| Compound | Symmetry | Functional | Calculated minimum direct energy gap [eV] |
|---|---|---|---|
| AlSrSiH | P3m1 | HSEsol | 1.727 |